C replacing O, plus added H, near the interface of an amorphous Al$_{2}$O$_{3}$ layer on amorphous InGaZnO$_{4}$ (0.1 Å into the a-InGaZnO$_{4}$ from interface 2) was studied in HSE (remark: one site in one model; the glass itself may hold the carrier; the passivant doesn't stay bonded at the defect; the defect moves or rebonds away from this site; includes a wider rearrangement of the stack; an unsure charge correction; its depth differs with its charge; this method missed its lab check), where its defect level (+7/+3) above E$_{V}$ of a-InGaZnO$_{4}$ equals 2.54 eV.
Within TASK, Ge on Ga's site with added H near the interface of amorphous HfO2 on amorphous InGaZnO4 (2.9 Å into the amorphous InGaZnO4 from interface 1) (remark: one site in one model; the glass itself may hold the carrier; includes a wider rearrangement of the stack; the same calculation in HSE06 missed its lab check) is found to have a defect level (+2/0) above E$_{V}$ of a-InGaZnO$_{4}$ of 2.25 eV.
V_O–N complex near the a-SiO$_{2}$/a-InGaZnO$_{4}$ interface (6.3 Å into the a-InGaZnO$_{4}$ from interface 2) was studied in TASK (remark: one site in one model; includes a wider rearrangement of the stack; an unsure charge correction; the same calculation in HSE06 missed its lab check), where its defect level (+3/+2) above E$_{V}$ of a-InGaZnO$_{4}$ equals 1.22 eV.